Task: estimate the DFT (PBE) result for TiTaS2 (Imm2).
Answer: V/N 15 A^3/atom

Task: estimate the DFT (PBEsol) result for CuAu-type NaBi.
Answer: N(E) within ~0.4 eV of EF 0.370 states/eV per atom

Task: estimate the DFT-LDA result for a (11-20)-oriented LiNbO3-type LiTaO3 surface (10.3-Å-thick slab).
Answer: ionisation energy 7.1 eV

Task: estimate the DFT (PBEsol) result for the neutral Si vacancy (site 1 of 2) in kyanite (Al2SiO5) (P-1, triclinic) (32-atom supercell, elemental reference states).
Answer: formation energy E_f 15.2 eV